DFT results

- ZrVS₄, 2D slab: revPBE (remark: doubtful: it includes the strain energy of another functional's geometry) E_f -1.1 eV atom⁻¹
- MgBi2TiO6 [R-3], +1.5% biaxial strain in the (0001) plane: SevenNet-0 (machine-learned potential) volume 13 Å^3/atom
- GaBNP [P3m1]: DFT (LDA) N(E) within ~0.2 eV of EF 0.166 states/eV per atom, average Fermi velocity 11.61 10⁵ m/s
- ZnNaP [P4/nmm]: MACE-MPA-0 (machine-learned potential) volume 19 Å^3/atom